Pb3CdSn2Te6 (space group Amm2), -3% (100) biaxial strain, out-of-plane dimension fixed | DFT (PBE) | energy relative to the unstrained cell: 24.78 meV/atom | mean in-plane stress, positive in tension: -4.104 GPa
SnCdSSe, atomically thin sheet | PW91 | theoretical smallest direct gap: 0.703 eV
HfV2C2Si (space group P3m1), biaxially strained by -2.4% in the (0001) plane | DFT (PBE) | strain normal to the (0001) plane: 2.411 %
Pb3ZrHfSnO9 (space group Pm), +0.5% uniaxial deformation along [100] | DFT (PBEsol) | hole mass (harmonic mean over directions): 0.761 m_e | energy relative to the unstrained cell: 0.118 meV/atom | uniaxial stress, positive in tension: 0.769 GPa
CrTi2VC4 (space group C2/m), biaxially strained by -0.8% in the (100) plane | DFT (PBEsol) | density of states within about 0.2 eV of the Fermi level: 0.436 states/eV per atom | energy relative to the unstrained cell: 2.257 meV/atom | mean in-plane stress, positive in tension: -5.085 GPa
In4P2NSb (space group R3m), -0.5% biaxial strain in the (0001) plane | DFT (PBEsol) | volume: 24.6 Å³/atom
Nb2Sn2S3Se5 (space group P3m1) | PBE+D3(BJ) | theoretical band gap: 0.00 eV
Nb2CS2, atomically thin sheet, εxx = +3%, other strain components zero, x ∥ shortest lattice vector | PET-OMat-S (machine-learned potential) | energy relative to the unstrained cell: 9.940 meV/atom | uniaxial stress, positive in tension: 5.522 N/m
ZrO2 (space group Pbcn) | DFT (r2SCAN) | mean electronic relative permittivity: 4.700 | long-wavelength refractive index (mean over directions): 2.168; vs expt.: ZrO2 (phase not stated): electronic permittivity 4.8 (from refractive index squared), refractive index 2.19
MoS2, sheet, on the lattice of TaS2 | DFT (PBEsol) | ionization energy: 5.71 eV
HfTiN2 (space group C2/m) | MACE-MPA-0 (machine-learned potential) | volume: 10.8 Å³/atom
Co2Si (space group P63/mmc), under an applied pressure of 10 GPa | DFT (PBE) | density of states within about 0.2 eV of the Fermi level: 0.867 states/eV per atom
ordered In0.5Ga0.5Bi (space group R3m), biaxially strained by -0.8% in the (0001) plane | PET-MAD-S 1.6 (machine-learned potential) | energy relative to the unstrained cell: 1.148 meV/atom | mean in-plane stress, positive in tension: -0.656 GPa
PtPd3CuAl3 (space group P4mm) | PET-OMat-S (machine-learned potential) | formation energy: -0.75 eV/atom
InAs, biaxially strained by -1% in the (001) plane | GFN1-xTB (tight binding) | lowest optical phonon at the zone centre (negative if imaginary): 230.0 cm⁻¹
CaMgCo2Al8 (space group Cmmm), biaxially strained by +2% in the (001) plane | DFT (PBE) | volume: 18.2 Å³/atom
PtIr3GeSi3 (space group Pm) | DFT (PBE) | density: 12.79 g/cm³ | mean distance to the nearest neighbour: 2.426 Å | lattice constant a: 5.544 Å | lattice constant b: 3.492 Å | lattice constant c: 6.226 Å | β of the conventional cell: 90.50 °
ordered Hg0.5Zn0.5Te (space group P63mc) | Stillinger-Weber (force field) | bulk modulus: 48 GPa
SnHfO2S (space group P4/mmm) | DFT (r2SCAN) | theoretical smallest direct gap: 0.923 eV
PdIn (space group Pm-3m) | WC | volume: 17.3 Å³/atom
BaSrCuO3 (space group C2/m), ordered C2/m structure with 44% unlike-atom pairs | SevenNet-l3i5 (machine-learned potential) | energy relative to the C2/m order with 56% unlike pairs: -1.551 meV/atom
HfSn3O8 (space group P-42m) | hybrid DFT (HSE06) | theoretical band gap: 3.29 eV
BiSbTe3 (space group P21/m), biaxially strained by +1% in the (001) plane | MACE-MPA-0+D3(BJ) (machine-learned potential) | energy relative to the unstrained cell: 1.043 meV/atom | mean in-plane stress, positive in tension: 0.500 GPa
FeMnNiPt (space group P4/mmm) | DFT (PBEsol) | density: 12.12 g/cm³ | mean distance to the nearest neighbour: 2.529 Å | lattice constant a: 3.781 Å | lattice constant c: 6.989 Å | mean distance from the Mn site to its 12 nearest neighbours: 2.608 Å
Nb2Cd3Bi4 (space group P-43m) | DFT (PBEsol) | formation energy: 0.52 eV/atom
NbRuCoAl (space group P4mm) | SevenNet-0 (machine-learned potential) (remark: doubtful: it relaxed to a cell whose proportions differ from the given one's by over 8%) | shear modulus (Hill average): 35.34 GPa | Young's modulus (Hill average): 100.4 GPa | elastic constant C11: 249.1 GPa | elastic constant C12: 179.8 GPa | elastic constant C13: 198.9 GPa | elastic constant C33: 254.7 GPa
Cu | PBE+D3(BJ) (remark: doubtful) | shear modulus (Hill average): 64.15 GPa | Young's modulus (Hill average): 170.5 GPa | elastic constant C11: 209.4 GPa | elastic constant C12: 144.8 GPa | elastic constant C44: 101.3 GPa | Poisson's ratio (Hill average): 0.329; vs expt.: shear modulus 45 GPa (approximate), Young's modulus 117 GPa (bulk material), C11 170 GPa (fcc, single crystal, 298 K), C12 121 GPa (fcc, single crystal, 298 K), C44 75.4 GPa (cubic, single crystal, 298 K), Poisson's ratio 0.343 (A1 (fcc))
SnGe (space group R3m), +1.5% biaxial strain in the (0001) plane | GFN1-xTB (tight binding) | volume: 28.9 Å³/atom
α-Ti3C2Al | DFT (PBE) | theoretical band gap: 0.00 eV; vs expt.: band gap 0 eV (MAX phase, a metal, no gap)
θ-Al2Cu (space group I4/mcm) | DFT (r2SCAN) | density of states within about 0.4 eV of the Fermi level: 0.319 states/eV per atom
Li3Cl2F (space group I4/mmm) | GW (G0W0 from PBE) | theoretical band gap: 9.13 eV
GdS (space group Fm-3m) | MACE-MPA-0 (machine-learned potential) (remark: not the ground state) | longitudinal speed of sound in a polycrystal: 4.444 km/s | transverse speed of sound in a polycrystal: 2.553 km/s | elastic Debye temperature: 300.5 K; vs expt.: Debye temperature 325 K (NaCl structure, from elastic constants)